We ran DFT (r2SCAN) on Hf2C (space group P-3m1) and found that its density is 12.42 g/cm³, its energy above competing phases is 47 meV/atom, its cohesive energy is 7.56 eV/atom and its states at Fermi level is 0.57 per eV per atom.

When Co8Al16O (space group R-3m) (spin polarisation off) is calculated with DFT (r2SCAN), the density is 4.84 g/cm³, the cohesive energy is 4.39 eV/atom and the states at Fermi level is 0.529 per eV per atom.

We ran DFT (PBEsol) on V5S4 (space group I4/m) and found that its density is 5.21 g/cm³, its energy above competing phases is -60 meV/atom and its states at Fermi level is 0.60 per eV per atom.

When CrPd5As (space group P4/mmm) is calculated with DFT (r2SCAN), the density is 10.04 g/cm³, the energy above competing phases is -24 meV/atom, the cohesive energy is 4.14 eV/atom and the states at Fermi level is 0.53 per eV per atom.

We ran r²SCAN+rVV10 on YZnPO (space group P4/nmm) and found that its density is 5.18 g/cm³, its energy above competing phases is 34 meV/atom and its cohesive energy is 5.19 eV/atom.

When Hf5GaSn3 (space group P63/mcm) is calculated with DFT (r2SCAN), the density is 11.77 g/cm³, the energy above competing phases is -57 meV/atom, the cohesive energy is 5.47 eV/atom and the states at Fermi level is 0.53 per eV per atom.

We ran DFT (r2SCAN) on Sc5ZrCo4 (space group P4/mmm) and found that its density is 5.33 g/cm³, its energy above competing phases is 35 meV/atom, its cohesive energy is 4.70 eV/atom and its states at Fermi level is 0.49 per eV per atom.

Experimentally, NaV2O5 (α', Pmn21) has a density of 3.47 g/cm³ (X-ray density from lattice constants). We ran r²SCAN+U on NaV2O5 (space group Pmmn) and found that its density is 3.49 g/cm³ and its energy above competing phases is -4 meV/atom.